DFT results

## Si vacancy near the SiO2/4H-SiC(1-100) interface, 1.0 Å from interface 1 inside the 4H-SiC, coordinated by 3 C and 1 O
HSE06 results
remark: one site in one model; the defect moves or rebonds away from this site; this method missed its lab check
isotropic hyperfine constant a_iso for C-13 on the atom carrying the most spin, charge state +3: 113.8 MHz